{"formula": "diamond cubic Si", "sg": "Fd-3m", "case": "interstitial nitrogen, uncharged, spin magnetic moment 1 μB", "xc": "PBEsol (partly with r2SCAN force constants) + T-matrix and Boltzmann transport", "remark": "the same calculation in r2SCAN missed its lab check; leaves out scattering by the defect's spin or reorientation; from a small supercell, whose images affect the defect strongly", "defect density required to reduce the lattice thermal conductivity by 10% at room temperature [per cm³]": 7.4e+18, "defect density required to reduce the lattice thermal conductivity by 50% at room temperature [per cm³]": 1.6e+20}
{"formula": "α-Al₂O₃", "sg": "R-3c", "case": "nitrogen atom occupying an oxygen lattice site, q = -1, w/o free-carrier scattering, directional avg.", "xc": "HSE06 (partly with r2SCAN force constants) + T-matrix and Boltzmann transport", "remark": "the same calculation in r2SCAN missed its lab check on dopants that give free carriers; the defect's scattering is probably a little low", "defect density required to reduce the lattice thermal conductivity by 10% at room temperature [per cm³]": 3.7e+20}